{"formula": "trigonal Al2LuYO6", "sg": "P-3m1, no. 164", "case": "uniaxial [1-100] strain of +1%", "xc": "DFT-r2SCAN", "calculated bandgap [eV]": 4.21}
{"formula": "rhombohedral NbBiSn2O6", "sg": "R3, no. 146", "case": "uniaxial [11-20] strain of +1.5%", "xc": "DFT-HSE06", "calculated bandgap [eV]": 2.63}
{"formula": "monoclinic ScSb3Se4Te2", "sg": "Cm, no. 8", "case": "under uniaxial strain of -3% in the [010] direction, other dimensions fixed", "xc": "GW (G0W0@r2SCAN)", "calculated bandgap [eV]": 0.89}
{"formula": "orthorhombic GaIn3N2As2", "sg": "Pmm2, no. 25", "xc": "HSEsol", "calculated bandgap [eV]": 0.00}
{"formula": "triclinic GaAl5N5As", "sg": "P1, no. 1", "case": "(001)-plane biaxial strain: -1.2%", "xc": "DD-PBE0", "calculated bandgap [eV]": 2.16}
{"formula": "tetragonal Pb4MnS2Te3", "sg": "I4mm, no. 107", "xc": "DFT-r2SCAN", "calculated bandgap [eV]": 0.50}
{"formula": "Ca2TaO3", "sg": "Immm", "case": "at 16 GPa", "xc": "DFT-HSE06", "calculated bandgap [eV]": 0.00}
{"formula": "Bi3As5Te6", "sg": "Pm", "case": "+1% biaxial strain in the (001) plane", "xc": "DFT-HSE06", "calculated bandgap [eV]": 0.00}